gas-phase reaction SiEtCl3 → SiCl3 + Et / PBE0-D3(BJ) / Si-C bond length to the leaving ligand in the reactant 1.848 angstrom / Wiberg-Mayer bond order to the leaving group (total) 0.86 / relaxed force constant of the breaking bond 300 N/m / atoms-in-molecules (AIM) charge on the leaving ligand in the reactant -0.62 e / ΔE_elec for dissociation into unrelaxed fragments 408 kJ mol⁻¹